First-principles data

## NbTi3C2Si2 [Pmm2, no. 25], neutral antisite silicon on the niobium sublattice, periodic cell with 32 atoms
GGA-PBEsol results
maximum displacement of a host atom from its unrelaxed position: 0.280 Å

## YScInN3 [P3m1], neutral H interstitial, 24-atom cell
GGA-PBE results
maximum displacement of a host atom from its unrelaxed position: 0.123 Å